r2SCAN meta-GGA run on orthorhombic Ce2MnN3 (Immm) finished: worst-axis resistivity scaling figure of merit ρ_0 × λ = 119 ×10⁻¹⁶ Ω m²
r2SCAN+rVV10 run on CaAg2InCl8 (P2/m) finished: calculated minimum direct energy gap = 0.29 eV
r2SCAN meta-GGA run on rhombohedral silver tin diselenide (AgSnSe2) (R-3m) finished: E_f = -0.34 eV per atom; vs lab value: AgSnSe2 (Fm-3m): formation enthalpy = -0.3757 eV/atom (298 K, EMF)
r2SCAN meta-GGA run on hexagonal BaPd6Si4 (P-6m2) finished: Ba 5p orbital occupancy per atom = 5.9, centre of gravity of the occupied Ba 5p states with respect to the Fermi energy = -13.15 eV, Pd 4d orbital occupancy per atom = 9.3, centre of gravity of the occupied Pd 4d states with respect to the Fermi energy = -3.84 eV, Si 3p orbital occupancy per atom = 2.9, centre of gravity of the occupied Si 3p states with respect to the Fermi energy = -4.15 eV
r2SCAN meta-GGA run on Zn3ScAlO6 (R3m) finished: in-plane electron effective mass m*_ab = 0.34 mₑ, electron effective mass along c = 0.51 mₑ
r2SCAN meta-GGA run on Rb2CeF6 (Immm) finished: hull distance = 12 meV/atom, crystal binding energy relative to isolated atoms = 4.82 eV per atom, density ρ = 4.20 g/cm^3
r2SCAN+U run on Ca2CoSbO6 (P21/c) finished: hull distance = 39 meV/atom, density ρ = 5.12 g/cm^3, formation energy per atom including spin-orbit coupling = -2.294 eV per atom
r2SCAN+rVV10 run on triclinic C6H10Cl2N2 (P-1) finished: average QTAIM charge of C = 0.21 e, average QTAIM charge of H = 0.28 e, average QTAIM charge of N = -1.27 e, average QTAIM charge of Cl = -0.77 e
r2SCAN+rVV10 run on monoclinic Rb3Np2ZrSe6 (C2/m) finished: worst-axis resistivity scaling figure of merit ρ_0 × λ = 246 ×10⁻¹⁶ Ω m², charge-current spin polarization P_j = 100 %
r2SCAN+rVV10 run on monoclinic CaIn6Te10 (C2) finished: mean atoms-in-molecules (AIM) basin volume for Ca = 15.9 Å^3, mean atoms-in-molecules (AIM) basin volume for In = 23.1 Å^3, mean atoms-in-molecules (AIM) basin volume for Te = 45.4 Å^3
r2SCAN meta-GGA run on monoclinic Sr3Pd4Sn7 (C2/m) finished: Pd 4d orbital occupancy per atom = 9.4, centre of gravity of the occupied Pd 4d states with respect to the Fermi energy = -3.23 eV, Sn 5s orbital occupancy per atom = 1.5, centre of gravity of the occupied Sn 5s states with respect to the Fermi energy = -7.27 eV, Sn 5p orbital occupancy per atom = 2.9, centre of gravity of the occupied Sn 5p states with respect to the Fermi energy = -2.80 eV
r2SCAN meta-GGA run on tetragonal Sc2IrIn (P4/mmm) finished: electric field gradient V_zz at Sc = 0.13 ×10²¹ V/m², electric field gradient asymmetry η at the scandium nucleus = 0.00, Sc quadrupolar coupling constant C_Q (absolute value) = 0.684 MHz, highest ν_NQR(Sc) = 0.146 MHz, electric field gradient V_zz at In = -7.86 ×10²¹ V/m², electric field gradient asymmetry η at the indium nucleus = 0.00